Simulation summary

crystal & space group & system & method & remark & result \\
\hline
β-gallium oxide & - & aluminum-for-gallium substitution complexed with a sulfur-for-oxygen substitution & HSE06 hybrid DFT & Al_Ga–S_O(+6) can rearrange into a lower defect; Al_Ga–S_O(+6) may not be converged; the host may rearrange around Al_Ga–S_O(+6) & metastable E(6+/5+) - E$_{VBM}$ 0.90 eV; metastable E$_{CBM}$ - E(6+/5+) 3.28 eV \\
Pt$_{2}$Sn$_{3}$ intermetallic & #194 & dilute limit of Al doping & r2SCAN meta-GGA & it replaces Sn & dissolution enthalpy under solute-saturated conditions 0.18 eV; volume difference relative to the pure host -8.5 Å³ per solute atom \\
C20H24N2O14Rb2 & P-1 & (010) surface, ending in H over 2 H & r2SCAN+rVV10 & - & height of occupied surface states above the valence-band maximum (VBM) 0.23 eV; azimuthally averaged tensile surface stress 0.0 N/m \\
LaY$_{0.25}$Ti$_{0.75}$O$_{3}$ & #62 & random-alloy phase & r2SCAN+U & - & ΔE$_{mix}$ 23.2 meV per atom; symmetric Margules parameter W 0.617 eV per shared site; net spin magnetic moment per atom 0.00 μB/atom; mass per unit volume 6.12 g cm⁻³; (V − V$_{Vegard}$)/V$_{Vegard}$ 0.4 % \\
Ca3VN3 & Cmcm & C on N's site, site 8g at 0.19 0.62 0.25 & r2SCAN with HSE06 band edges & - & E(0/−) - E$_{VBM}$ 0.79 eV; E$_{CBM}$ - E(0/−) 1.09 eV \\
barium nitride hydride & #166 & (0001) face, top layer half a plane of H, then Ba & r2SCAN meta-GGA & - & perpendicular relaxation of the outermost hydrogen atoms away from the slab's central plane -0.50 Å \\
Hg4SeS3 & Pmn21 & (010) surface, ending in Hg2S2 over Hg2SeS & r2SCAN+rVV10 & - & perpendicular relaxation of the outermost sulfur atoms away from the slab's central plane 0.16 Å; perpendicular relaxation of the outermost mercury atoms away from the slab's central plane -0.62 Å \\
τ-Ni$_{20}$AlB$_{14}$ & - & (110) face, top layer 2 B, then 5 Ni and, on the other side, top layer Ni$_{6}$AlB$_{6}$, then 2 B & r2SCAN meta-GGA & - & average surface formation energy 2.30 J/m2; mean tensile surface stress τ (in-plane average) 2.0 N/m \\
BaBiBS4 & C2/m & Cr on Bi's site, in the growth that favours it most & r2SCAN with HSE06 band edges & - & energy of formation for net charge +3 with the electron chemical potential at the VBM -1.68 eV; energy of formation for net charge +2 with the electron chemical potential at the VBM -0.97 eV; energy of formation for net charge +1 with the electron chemical potential at the VBM 0.40 eV; energy of formation for net charge 0 with the electron chemical potential at the VBM 1.11 eV; energy of formation for net charge -1 with the electron chemical potential at the VBM 2.77 eV \\
CaNiGa$_{6}$ intermetallic & #123 & (001) face, top layer Ca, then Ga and, on the other side, top layer Ga, then 2 Ga & r2SCAN meta-GGA & - & average surface formation energy 1.08 J/m2; mean tensile surface stress τ (in-plane average) 1.7 N/m \\
Tl$_{3}$BSe$_{3}$ & #11 & missing thallium atom, Wyck. 2e, frac. coords 0.19 0.25 0.02, defect's lowest-energy growth limit & r2SCAN+rVV10 with HSE06 band edges & - & defect formation energy with E$_{F}$ halfway between the VBM and CBM 0.27 eV \\
Ti6Mn5Pt & Immm & (001) surface, ending in Ti2MnPt over Ti2Mn2 & r2SCAN meta-GGA & - & WF 4.36 eV \\
delafossite LaCuO2 & R-3m & neutral Cu vacancy, Cu-rich & r2SCAN meta-GGA & - & formation energy before relaxation 2.46 eV; total magnetic moment change ΔM 1 μ_B \\
Mg$_{0.244}$Ge$_{0.756}$Te & #160 & random-alloy phase & r2SCAN+rVV10 & - & enthalpy of formation -0.25 eV per atom \\
LuBi3O6 & R-3 & (21-34) surface, ending in O over O and Bi2O & r2SCAN meta-GGA & - & perpendicular relaxation of the outermost oxygen atoms away from the slab's central plane -0.91 Å \\
Sr2CuZnO2Se2 & P3m1 & (10-11) surface, ending in O over Sr & r2SCAN meta-GGA & - & WF 3.35 eV \\